Computed values

Crystal, Symmetry, System, Theory, Remark, Energy of formation [eV]
Sn2Pb8S5Se5, "P-1, no. 2", "neutral S on the Se site (site 1 of 3), vs. pure elements, 40 atoms/cell", rev-vdW-DF2, doubtful: it includes the strain energy of another functional's geometry, -0.30
V2TiTa3C6, "P3m1, no. 156", "neutral vacancy on the Ta sublattice (site 3 of 3), vs. pure elements, 48 atoms/cell", r²SCAN+rVV10, doubtful: it includes the strain energy of another functional's geometry, 4.07
Ag4PdSr, "P-6m2, no. 187", "neutral O in an interstitial position, vs. pure elements, 36 atoms/cell", GGA-PBEsol, -, -1.93
ZnMgO2, "I-42d, no. 122", "neutral vacancy on the Mg sublattice, referenced to the elemental phases, 32 atoms per supercell, biaxial ε∥ = +0.75% in (001)", MACE-MPA-0 (machine-learned potential), -, 6.99
Sn2TaTi3, "P-3m1, no. 164", "neutral Sn on the Ta site, vs. pure elements, 54 atoms/cell", optB88-vdW, doubtful: it includes the strain energy of another functional's geometry, 1.08
MoW2Ta, "F-43m, no. 216", "neutral vacancy on the Mo sublattice, vs. pure elements, 32 atoms/cell", PET-MAD-S 1.6 (machine-learned potential), -, 3.05
Ti3Rh2NiGaAl2, Amm2, "neutral Ni-on-Ti antisite (site 2 of 2), 27-atom cell, from the pure elements", PET-OMat-S (machine-learned potential), -, 1.28
AlAuPd4, "C2/m, no. 12", "neutral H in an interstitial position, vs. pure elements, 36 atoms/cell", GGA-PBEsol, -, 0.03
Cu7YO12, "Im-3, no. 204", "neutral O self-interstitial, vs. pure elements, 40 atoms/cell", SOGGA11, doubtful: it includes the strain energy of another functional's geometry, 3.44
AgPd3S4, "P4_2/m, no. 84", "neutral vacancy on the Pd sublattice (site 2 of 2), vs. pure elements, 32 atoms/cell", GAM, doubtful: it includes the strain energy of another functional's geometry, 1.76
SnCdSe2, "P-1, no. 2", "neutral Sn self-interstitial, vs. pure elements, 24 atoms/cell", optB86b-vdW, doubtful: it includes the strain energy of another functional's geometry, 2.34
AlInAg2Pd2Zr2, "P-4m2, no. 115", "neutral vacancy on the Al sublattice, vs. pure elements, 32 atoms/cell", SCAN+rVV10, doubtful: it includes the strain energy of another functional's geometry, 3.09
Hf5C3Sn2, "P-1, no. 2", "neutral vacancy on the C sublattice (site 1 of 2), vs. pure elements, 30 atoms/cell", PET-OMat-S (machine-learned potential), -, 3.24
Cu7Ir, "Fm-3m, no. 225", "neutral vacancy on the Ir sublattice, copper-rich, 32 atoms/cell", HSE06, doubtful: it includes the strain energy of another functional's geometry, 1.71
Zn2AuY3, "P4/mmm, no. 123", "neutral vacancy on the Au sublattice, vs. pure elements, 24 atoms/cell", mBEEF, doubtful: it includes the strain energy of another functional's geometry, 2.58
AgYSSe, "Cmm2, no. 35", "neutral S on the Se site, vs. pure elements, 32 atoms/cell", HSE06, doubtful: it includes the strain energy of another functional's geometry, -0.14